compound; system; theory; remark; result
Al0.4375Ga0.5625N/Al0.5625Ga0.4375N on GaN(0001); -; HSE06 + SOC; -; "barrier height for electrons going from Al₀.₄₃₇₅Ga₀.₅₆₂₅N to Al₀.₅₆₂₅Ga₀.₄₃₇₅N 0.166 eV; computed E_g(Al₀.₄₃₇₅Ga₀.₅₆₂₅N) 4.003 eV; computed E_g(Al₀.₅₆₂₅Ga₀.₄₃₇₅N) 4.217 eV"
2L-Na₂Pt(OH)₆; -; r2SCAN+rVV10; this method failed a lab check: normal stiffness; normal stiffness 168.9 GPa/nm
AgI(110)/InGaSb₂(100) [zincblende (110)], fit 3; -; r2SCAN+rVV10 with HSE06 band edges; this method missed its lab check; "barrier height for holes going from AgI to InGaSb₂ -1.02 eV; barrier height for electrons going from InGaSb₂ to AgI 1.14 eV"
PrMg₂(111) deposited on MgV₂O₆(201); -; r2SCAN+rVV10; -; "shortest interfacial contact distance 1.96 Å; interface dipole -2.74 eV"
PtSn–Ge(111) interface; -; r2SCAN; -; interfacial energy 0.29 J/m2
YIr₂–Ge(111) interface; -; r2SCAN with HSE06 band edges; this method failed its lab check; "electron Schottky barrier 0.39 eV; hole Schottky barrier 0.27 eV"
ZnPtF₆(011̄2)/HfO₂(010) [Pbca]; -; r2SCAN+rVV10 with HSE06 band edges; -; "barrier height for holes going from ZnPtF₆ to HfO₂ -0.29 eV; barrier height for electrons going from HfO₂ to ZnPtF₆ -2.03 eV"
Sc–GaP(001) interface; -; r2SCAN with HSE06 band edges; "this method failed a lab check: a barrier's change between two contacts on one III–V crystal; this method failed a lab check: a barrier's change between two nitrides or other such compounds on Si or Ge"; "electron Schottky barrier 0.75 eV; hole Schottky barrier 1.49 eV"
TiZn₃–4H-SiC(0001) interface; -; r2SCAN with HSE06 band edges; this method failed its lab check; "electron Schottky barrier 1.17 eV; hole Schottky barrier 1.96 eV"
Ga impurity on a mixed (Ge,Si) site at the interface between NiSi₀.₅Ge₀.₅(101̄) and Si₀.₅Ge₀.₅(111); 1.88×10¹⁴/cm²; HSE06; "an idealized interface; the same calculation in r2SCAN failed its lab check"; "barrier height for electrons (Φ_B,n) 0.61 eV; p-type Schottky barrier height 0.31 eV"
GaSb(100)/CuAlTe₂(001), fit 2; -; r2SCAN+rVV10 with HSE06 band edges; not checked against measurements; "barrier height for holes going from GaSb to CuAlTe₂ 0.42 eV; barrier height for electrons going from CuAlTe₂ to GaSb -1.08 eV"
Y/a-ZrO₂; -; r2SCAN with HSE06 band edges; "a learned potential made the glass; doubtful"; hole Schottky barrier 4.337 eV
rock-salt NbN(100) deposited on Zr₃GeO₈(001); -; r2SCAN+rVV10; -; "shortest interfacial contact distance 1.93 Å; interface dipole -1.70 eV"
PrH₂(111) deposited on ScAl₃N₄(010) [wurtzite (11-20)]; -; r2SCAN+rVV10; this method failed a lab check: work of separation; work of separation per unit area 1.37 J/m2
HfN(100) deposited on MgBr₂(0001); -; r2SCAN+rVV10; -; "shortest interfacial contact distance 3.11 Å; interface dipole 0.00 eV"
Nb₂AlC(101̄0) deposited on NbO₂(100); -; r2SCAN+rVV10; this method failed a lab check: work of separation; work of separation per unit area 1.42 J/m2